Simulation summary

BEEF-vdW run on tetragonal Pt4NiAg in No. 123, AFM, alternating (100) planes (remark: doubtful: it includes the strain energy of another functional's geometry) finished: relative energy E_rel (FM-initialized state taken as zero) = 41.88 meV per Ni atom
DFT (LDA) run on Pt5Ni in P4/mmm, spins alternating (001) planes (remark: doubtful: it includes the strain energy of another functional's geometry) finished: relative energy E_rel (FM-initialized state taken as zero) = -18.21 meV per Ni atom
DFT (LDA) run on NiSbO2 in C2221, spins alternating (001) planes (remark: doubtful: it includes the strain energy of another functional's geometry) finished: relative energy E_rel (FM-initialized state taken as zero) = 51.21 meV per Ni atom
PBEsol+U run on 2H-CsNiF3, non-spin-polarized (remark: doubtful: it includes the strain energy of another functional's geometry) finished: relative energy E_rel (FM-initialized state taken as zero) = 2740 meV per Ni atom
HSE03 run on tetragonal Pd2Ni in No. 139, AFM, alternating (001) planes (remark: doubtful: it includes the strain energy of another functional's geometry) finished: relative energy E_rel (FM-initialized state taken as zero) = 34.42 meV per Ni atom
RPA@PBEsol run on Ni5B2 in Cmmm, no spin (remark: doubtful: it includes the strain energy of another functional's geometry) finished: relative energy E_rel (FM-initialized state taken as zero) = -3.77 meV per Ni atom
DFT (LDA) run on monoclinic Pt2PdNi4 in No. 12, non-spin-polarized (remark: doubtful: it includes the strain energy of another functional's geometry) finished: relative energy E_rel (FM-initialized state taken as zero) = 23.32 meV per Ni atom
GAM run on monoclinic K2NiPbO4 in No. 10, AFM, alternating (100) planes (remark: doubtful: it includes the strain energy of another functional's geometry) finished: relative energy E_rel (FM-initialized state taken as zero) = -11.83 meV per Ni atom
DFT (LDA) run on NiAg in Pmma, spins alternating (100) planes (remark: doubtful: it includes the strain energy of another functional's geometry) finished: relative energy E_rel (FM-initialized state taken as zero) = 3.24 meV per Ni atom
optB88-vdW run on tetragonal LaNi2S4 in No. 88, AFM, alternating (001) planes (remark: doubtful: it includes the strain energy of another functional's geometry) finished: relative energy E_rel (FM-initialized state taken as zero) = 8.37 meV per Ni atom
LAK run on PdNi in Cmcm, no spin (remark: doubtful: it includes the strain energy of another functional's geometry) finished: relative energy E_rel (FM-initialized state taken as zero) = 285.3 meV per Ni atom
LDA+U run on rhombohedral Ni2ZrSnO6 in No. 146, non-spin-polarized (remark: doubtful: it includes the strain energy of another functional's geometry) finished: relative energy E_rel (FM-initialized state taken as zero) = 2076 meV per Ni atom